- Al4 Ta1 Ti1 (Amm2), (010) slab, t$_{film}$ = 7.8 Å: DFT (PBEsol) work function 4.40 eV
- gold, (111) thin film, ~12 Å thick, outermost Au replaced by Ag: vdW-DF-cx (remark: doubtful) work function 4.74 eV
- B2 N1 P1 (R3m), (11$\bar{2}$0) slab, t$_{film}$ = 10.2 Å: revPBE (remark: doubtful) work function 4.66 eV
- gray arsenic, 2D form, 3 ML: DFT-LDA work function 4.65 eV [expt.: As (R-3m): work function 3.75 eV (photoelectric)]